Computed values

Within DD-r2SCAN, an Ag atom occupying a Zn lattice site paired with a vacant Zn site in B4 ZnO (total magnetization (μB): 1 for q = -2, 0 for q = -3) (remark: the pair isn't bound at some charges; such values missed their lab check) is found to have a vertical absorption energy for exciting an electron from the defect at charge -3 to the conduction band of 1.73 eV and a vertical emission energy for recombination of a valence band hole with the defect in charge state -3 of 1.62 eV.
the intermediate in the aqueous cleavage of the Si-Si bond of Si(SiH3)F2-SiH3 (a cluster model of silicon) by H3PO4 (3 further explicit waters, etchant at 1 mol/L, associative path; at this point: adduct) was studied in ωB97M-V/SMD//B3LYP-D4, where its IAO charge on the leaving Si equals 0.37 e and its Wiberg index of the Si–O bond just formed equals 0.14.
The band of the O-H stretch of hydrogen-bonded OH bonded to three Mg (3 modes per cell) at the reacting site after the step O-H* + HfCl4 → O-HfCl3* + HCl on hydroxylated MgO(111), with 13.1 bridging OH per nm² (0.9 nm² supercell) was studied in rev-vdW-DF2 (remark: the product may have lower forms), where its ⟨d⟩ of the stretching bonds equals 0.975 Å.
HfO$_2$ (polar orthorhombic, No. 29) doped with Mg and Mo on 3.12% and 3.12% of the cation sites respectively (zero external stress, single Hf$_{30}$MgMoO$_{64}$ SQS cell, concerted ferroelectric switching by O migration across the cation layers via Pbcm) was studied in DFT (r2SCAN) (remark: not checked against measurements), where its ferroelectric switching barrier equals 173.3 meV per formula unit, its energy difference between the reversed and initial states at fixed dopant positions equals -1.3 meV per formula unit and its spontaneous polarisation along c, taken as half the switched charge equals 70.8 μC/cm2.
Within PBEsol (partly with r2SCAN force constants) + T-matrix and Boltzmann transport, a W atom occupying a C lattice site in 4H-SiC (4H, hexagonal C site, q=+3, 1 unpaired e⁻, W in a vacancy–interstitial-like position, free-carrier scattering neglected, orientation average) (remark: the same calculation in r2SCAN missed its lab check on dopants that give free carriers; the defect's scattering is probably a little low; leaves out scattering by the defect's spin or reorientation; rough, as it's largely extrapolated to long waves; from a small supercell, whose images affect the defect strongly) is found to have a phonon heat conductivity for 1 × 10²¹ defects per cubic centimeter at 300 K of 23.6 W/(m·K).
Within RPBE//r2SCAN+rVV10, the reaction 1/2 H2(g) → H(surface) on H-covered ZrN(100) at a coverage of 9.5 H atoms/nm², starting from the clean surface (surface unit cell of 0.84 nm²) (remark: not checked against measurements) is found to have a cumulative average reaction energy up to this coverage, starting from zero of 0.11 eV and a ΔE$_r$ averaged over the coverage interval starting at 7.2 nm⁻² and ending at this coverage of 0.03 eV.
A Zn atom (with a share of the trapped electrons; neighbours O at 1.86 and 2.18 Å; nearest metal Ga at 2.42 Å; 2.61 Å from the defect) at interstitial H (charge -1; as a hydroxyl; nearest metals Ga at 2.5 Å, Zn at 2.6 Å, Zn at 2.7 Å, Zn at 2.8 Å and Ga at 2.8 Å) in a-GaZnO (Ga:Zn = 1:2) was studied in DFT (r2SCAN) (remark: such values missed their lab check; a learned potential made the glass; metals trap two of the electrons, and in HSE06 such forms are almost never as stable as charge +1), where its ⁶⁷Zn NQCC (C_Q) equals -46.6 MHz and its electric-field-gradient (EFG) asymmetry η equals 0.78.
a regular Si-Si bond near the SiO$_2$/strained-Si$_{0.75}$Ge$_{0.25}$(001) interface (lattice-matched in plane to Si) (depth in Si$_{0.75}$Ge$_{0.25}$ = 1.6 Å, relative to interface 1) was studied in hybrid DFT (HSE06) (remark: one site in one model; shallow levels aren't counted), where its charge state stable throughout the band gap of Si$_{0.75}$Ge$_{0.25}$ equals 0.00 e.
A C atom occupying an O lattice site paired with a Si atom occupying an Al lattice site in alpha-Al$_2$O$_3$ (#167) (charge state -3) was studied in DFT (r2SCAN) (remark: such values missed their lab check), where its initial-state O 1s core-level binding energy shift relative to the pristine crystal for an atom 3.6 Å from the defect center equals -1.59 eV.
A Si atom occupying a La lattice site paired with an Y atom occupying a La lattice site in hexagonal La$_2$O$_3$ (charge +1, C1 but nearly Cs symmetry, local vibrational mode: the 3rd highest of 4, mainly a stretch of O-Si) was studied in DFT (r2SCAN) (remark: its lab check passed, but had no case like this), where its harmonic vibrational frequency shift on substituting ³⁰Si for the defect's ²⁸Si equals -4.0 cm-1.
Within a mean-field microkinetic model on r2SCAN+rVV10//rev-vdW-DF2 (worse than guessing on published processes), thermal ALD of TiSi2 on Si-terminated C49-TiSi2(021) (axes a < c < b) from Ti(CH3)2Cp2, then SiH4 (doses: 10 Pa for 2 s then 100 Pa for 10 s, with 5 s purges) (remark: this model missed its lab check; the model has no sink for the precursor's carbon, so any that stays limits growth; no growth of TiSi2, with solid SiC favoured; that may be false, as this functional puts deposition too far uphill) is found to have a net growth per cycle (GPC) of Si at 400 °C of 0.00 atoms/nm² and a net growth per cycle (GPC) of Ti at 400 °C of 0.00 atoms/nm².
Within ωB97M-V/SMD//B3LYP-D4, Hf–O bond cleavage by H$_3$PO$_4$ in the hafnium silicate cluster model Hf(OH)$_3$-OSi(OH)$_3$ in aqueous solution (plus 3 explicit H2O, etchant conc. 1 M, route beginning with attachment of the incoming group to the metal) (remark: this method missed its lab check; the change with temperature is unreliable; the metal has fewer neighbors than in many solids, so may react far more easily than its film; the metal may hold too few waters; ωB97M-V's barriers on metals are below measured ones; forms with a further bridge, which can be much lower, were left out) is found to have a common logarithm of the transition-state theory (TST) rate per bond per second in 1 molar etchant at 80 °C of 3.5 and a common logarithm of the transition-state theory (TST) rate per bond per second in 1 molar etchant at 160 °C of 5.1.
An N atom (bonded to 2 C and Sn, and to Cu of the surface; one of 2 alike) of intact adsorbed Sn(NMe2)4 on clean Cu(111) surface (at a coverage of 0.67/nm²) was studied in r2SCAN ΔSCF on r2SCAN+rVV10 geometries (remark: its lab check passed, but had no case like this; partly dissociated, with a bond stretched by over 18%; at best metastable, as a reacted form is lower), where its BE(N 1s) relative to the Fermi edge with single-line experimental calibration equals 397.16 eV.
A Ti atom occupying a Zr lattice site paired with a vacant O site in m-ZrO$_2$ (charge 0, spin 1, on the O site with 3 Zr at a mean 2.09 Å, about C1 symmetry, nucleus: Ti with 6 O at 2.04 to 2.28 Å, part of the defect and with the most spin) was studied in PBEsol on HSE06 geometries (remark: not checked against measurements; the sign means little, as η is near 1), where its nuclear quadrupole coupling constant C$_Q$ of ⁴⁷Ti equals 26.7 MHz.
Within ωB97X-D3(BJ), the reactant complex of the gas-phase protolysis Sc(Me-amd)3 + H2O2 → Sc(Me-amd)2(OOH) + HMe-amd (singlet; HMe-amd: N,N'-dimethylacetamidine, Me-amd: N,N'-dimethylacetamidinate) is found to have a ΔS(298 K, 1 bar) relative to separated reactants of -182.4 J/(mol K) and a total Hirshfeld charge of the reactant 1 fragment of -0.05 e.
The O atom (of those within 4 Å) whose 1s level changes most at an O vacancy (charge 0) in a-InGaO (In:Ga = 1:1) was studied in r2SCAN with half a core hole (remark: such values missed their lab check; a learned potential made the glass; some sites may ionize in a larger cell; some sites aren't minima in HSE06; some sites include a lasting rearrangement of the glass), where its O K-edge absorption centroid shift relative to the same atom without the defect, averaged over the 3 sites coordinated by 2 In and 2 Ga equals -0.46 eV, its O K-edge XAS centroid shift versus the same atom in the defect-free cell, averaged over 3 sites with 3 In neighbours equals 0.06 eV, its O K-edge absorption centroid shift relative to the same atom without the defect, averaged over the 3 sites coordinated by 3 In and 1 Ga equals -0.34 eV and its O K-edge absorption centroid shift relative to the same atom without the defect, averaged over the 5 sites coordinated by 1 In and 2 Ga equals 0.02 eV.